DFT results

compound	space group	theory	calculated E$_g$ [eV]
orthorhombic Li$_5$NI$_2$	Immm, orthorhombic	B3LYP	4.13